First-principles data

Task: estimate the PBE+D3 result for neutral hydrogen at an interstitial site in TeSe$_{5}$ (P1) (36-atom cell) (remark: doubtful: the moment doesn't fit the electron count, so bands are partly filled on this k-mesh).
Answer: cell spin magnetic moment 0.643 μB and maximum site-projected spin moment 0.098 μB

In experiments on GaN (F-43m), a = 4.52 Å (β) and the density is 6.08 g/cm³ (zincblende).
Q: What does PBEsol give for zinc-blende GaN?
A: The lattice parameter a is 4.497 angstrom, the density is 6.117 g/cm3, the ⟨d$_{NN}$⟩ is 1.947 angstrom and the average bond length from N to its 4 closest atoms is 1.947 angstrom.

Q: What does WC give for Pt$_{3}$Ca$_{2}$O$_{8}$ (R$\bar{3}$m)?
A: The hole eff. mass (directional harmonic avg.) is 2.787 m₀.

Q: What does HSE06@PBE give for the (1 0 0) surface of matlockite-type LaOCl (6.2 Å film)?
A: The theoretical minimum direct band gap is 5.809 eV.

When BN (h-BN, P63/mmc) is measured, the band gap is 6.1 eV.
Task: estimate the PBE0@PBE result for wurtzite BN.
Answer: theoretical bandgap 7.28 eV

Task: estimate the LDA result for MoSeTe (P2$_{1}$/m).
Answer: DOS within ~0.4 eV of E$_{F}$ 0.365 states/eV per atom

Task: estimate the PBE result for AlGaNP (P222$_{1}$).
Answer: VRH shear modulus G 64.19 GPa, Hill-averaged Young's modulus 161.6 GPa, max. Γ phonon freq. (computed cell) 534.8 cm^-1, isotropic Poisson ratio (VRH) 0.259, empirical Vickers hardness estimate 9.693 GPa and polycrystalline longitudinal sound velocity 7.216 km s⁻¹

Q: What does PBEsol give for WGeSi (I4mm)?
A: The incompressibility is 212 GPa.

Task: estimate the PBE+D3(BJ) result for the (1 1 1) surface of B32 ZnLi (10.7 Å film) (remark: doubtful: the k-mesh, or the interpolation on it, may be too coarse).
Answer: DOS within ~0.2 eV of E$_{F}$ 0.371 states/eV per atom

Q: What does PBEsol give for the (11$\bar{2}$0) surface of AlIn$_{2}$As$_{3}$ (P3m1) (4.2 Å film)?
A: The surface formation energy is 0.50 J/m2.

Q: What does r2SCAN give for the (0 0 1) surface of rock-salt MgSe (Fm$\bar{3}$m) (10.9 Å film)?
A: The surface formation energy is 0.39 J/m2.

Task: estimate the PBE result for a germanium-on-gallium substitution (site 2 of 3) in ordered In$_{0.5}$Ga$_{0.5}$N (P3m1) (1 in 9).
Answer: theoretical E$_{gap}$ (HOMO-LUMO) 0.000 eV

Q: What does HSE06@PBE give for LuNaO$_{2}$ (I4$_{1}$/amd)?
A: The theoretical minimum direct band gap is 5.989 eV.

Q: What does PET-MAD-S 1.6 (machine-learned potential) give for CuPt-ordered In$_{0.5}$Al$_{0.5}$P (R3m)?
A: The volume is 23.0 Å^3/atom.

Task: estimate the PBE+D3(BJ) result for AsP$_{3}$ (R$\bar{3}$m).
Answer: volume 17.0 Å^3/atom

Q: What does RPBE+D3 give for a neutral missing zinc atom in rhombohedral In$_{2}$ZnS$_{4}$ (28-atom cell, from the pure elements) (remark: doubtful: it includes the strain energy of another functional's geometry)?
A: The defect formation enthalpy ΔH$_{f}$ is 3.87 eV.